Calculated properties

- NbNi8 (I4/mmm), (100) surface, 11.2 Å film: HSE06 (remark: doubtful: it includes the strain energy of another functional's geometry) surface energy per unit area 1.57 J/m^2
- Ti2MnIr2NiAl2 (P-4m2), Mn_Ir⁰ defect (site 2 of 2), calculated in a cell of 32 atoms: GGA-PBEsol DOS near EF (about ±0.4 eV) 0.544 states/eV per atom, spin polarization P close to the Fermi level -20.55 %, total magnetic moment per cell 1.693 μB, largest local spin magnetic moment μ_spin 1.058 μB